DFT results

free pair of neutral selenium and mercury atoms, state: lowest found, energy reference: free atoms
functional: scalar-relativistic CCSD(T)
remark: not checked against measurements
potential energy of interaction with the atoms 1.1 Å apart: 142.4 eV
potential energy of interaction with the atoms 1.2 Å apart: 90.04 eV
potential energy of interaction with the atoms 1.3 Å apart: 57.45 eV
potential energy of interaction with the atoms 1.4 Å apart: 36.75 eV
potential energy of interaction with the atoms 1.5 Å apart: 23.38 eV
potential energy of interaction with the atoms 1.6 Å apart: 14.67 eV

free pair of neutral cobalt and xenon atoms, state: lowest found, energy reference: free atoms
functional: scalar-relativistic MP2
remark: not checked against measurements
potential energy of interaction with the atoms 2.8 Å apart: 0.094 eV

free pair of neutral tantalum and platinum atoms, state: lowest found, energy reference: free atoms
functional: scalar-relativistic r2SCAN
remark: not checked against measurements; lacks spin-orbit coupling, which matters here
potential energy of interaction with the atoms 1.1 Å apart: 174.8 eV
potential energy of interaction with the atoms 1.2 Å apart: 106.1 eV
potential energy of interaction with the atoms 1.3 Å apart: 63.73 eV
potential energy of interaction with the atoms 1.4 Å apart: 37.36 eV
potential energy of interaction with the atoms 1.5 Å apart: 20.62 eV
potential energy of interaction with the atoms 1.6 Å apart: 10.10 eV

free pair of neutral cadmium and indium atoms, state: lowest found, energy reference: free atoms
functional: scalar-relativistic MP2
remark: not checked against measurements
potential energy of interaction with the atoms 2.8 Å apart: -0.059 eV

free pair of neutral beryllium and sulfur atoms, state: lowest found, energy reference: free atoms
functional: scalar-relativistic MP2
remark: not checked against measurements
potential energy of interaction with the atoms 0.8 Å apart: 49.15 eV
potential energy of interaction with the atoms 0.9 Å apart: 33.06 eV
potential energy of interaction with the atoms 1 Å apart: 21.15 eV
potential energy of interaction with the atoms 1.1 Å apart: 12.20 eV
potential energy of interaction with the atoms 1.2 Å apart: 5.889 eV
potential energy of interaction with the atoms 1.3 Å apart: 1.700 eV

free pair of neutral aluminum and manganese atoms, state: lowest found, energy reference: free atoms
functional: scalar-relativistic LDA
remark: not checked against measurements
potential energy of interaction with the atoms 1 Å apart: 57.97 eV
potential energy of interaction with the atoms 1.1 Å apart: 35.86 eV
potential energy of interaction with the atoms 1.2 Å apart: 22.75 eV
potential energy of interaction with the atoms 1.3 Å apart: 14.34 eV
potential energy of interaction with the atoms 1.4 Å apart: 8.887 eV
potential energy of interaction with the atoms 1.5 Å apart: 5.289 eV

free pair of neutral scandium and strontium atoms, state: lowest found, energy reference: free atoms
functional: scalar-relativistic Hartree-Fock
remark: not checked against measurements
potential energy of interaction with the atoms 2 Å apart: 5.939 eV
potential energy of interaction with the atoms 2.2 Å apart: 3.729 eV
potential energy of interaction with the atoms 2.4 Å apart: 2.436 eV
potential energy of interaction with the atoms 2.6 Å apart: 1.594 eV
potential energy of interaction with the atoms 2.8 Å apart: 1.014 eV
potential energy of interaction with the atoms 3 Å apart: 0.640 eV

free pair of neutral neon and manganese atoms, state: lowest found, energy reference: free atoms
functional: scalar-relativistic LDA
remark: not checked against measurements
potential energy of interaction with the atoms 1.5 Å apart: 4.379 eV
potential energy of interaction with the atoms 1.6 Å apart: 2.762 eV
potential energy of interaction with the atoms 1.8 Å apart: 1.171 eV
potential energy of interaction with the atoms 2 Å apart: 0.551 eV
potential energy of interaction with the atoms 2.2 Å apart: 0.279 eV
potential energy of interaction with the atoms 2.4 Å apart: 0.140 eV